We ran r²SCAN on Ga1 Nb1 Zr1 (space group P4/nmm, no. 129) and found that its DOS within ~0.2 eV of EF is 0.803 states/eV per atom.
When Br4 Rb1 S1 Ta1 (space group C2, no. 5) is calculated with optB88-vdW, the calculated largest spacing between adjacent energy levels near the Fermi level is 1.849 eV and the calculated E_gap (HOMO-LUMO) is 1.849 eV.
We ran BLYP on W substituting for Ta in TaMnGe (space group P-62m) (1 in 9) (remark: doubtful: it includes the strain energy of another functional's geometry) and found that its ΔE_sub is 0.77 eV.
We ran PBEsol on a Fe atom occupying a Ru lattice site in Ag1 C1 Ru1 Sc2 (space group P4/mmm, no. 123) (1 out of 6) and found that its DOS within ~0.4 eV of EF is 0.542 states/eV per atom, its near-EF spin polarization is -1.62 %, its total magnetic moment per cell is 0.218 μB and its largest local magnetic moment (spin contribution) is 0.277 μB.
We ran PBEsol on Ga2 O7 Si2 (space group P21/c, no. 14) and found that its heat of formation is -2.40 eV/atom.
When a (001)-oriented slab of Co5 Ni2 (approximately 11 Å thick, {210} in cubic notation, with copper replacing the outermost cobalt) is calculated with PBEsol, the total magnetic moment per atom is 1.13 μ_B/atom.
When a (001)-oriented surface of ordered In0.5Ga0.5S (space group C2/c, no. 15) (slab thickness = 11.9 Å) is calculated with WC, the valence band maximum below the vacuum level is 4.75 eV.
We ran AM05 on Ba3ZnHgP4 (space group Cm) and found that its heat of formation is -0.79 eV/atom.
We ran PBEsol on Fe2 Mn4 Ni3 Pt1 (space group P4mm, no. 99) and found that its lattice parameter along the a axis is 2.846 Å, its unit cell dimension c is 14.07 Å, its D_calc is 10.23 g/cc, its average nearest-neighbour interatomic distance is 2.426 Å and its shortest interatomic distance is 2.379 Å.
When a neutral As-on-Cu antisite (4-fold site) in La2Cu3AuAs4 (space group P-4m2) (40-atom cell, from the pure elements) is calculated with vdW-DF2 (remark: doubtful: it includes the strain energy of another functional's geometry), the ΔEf is 2.47 eV.
We ran HISS on ordered Cs0.5K0.5CdSb (space group P-3m1, no. 164) and found that its electron effective mass m* is 0.07 m_0.
We ran r²SCAN+rVV10 on Ba2CoB2O6 (space group C2/m) (remark: not the ground state) and found that its calculated energy gap is 1.47 eV.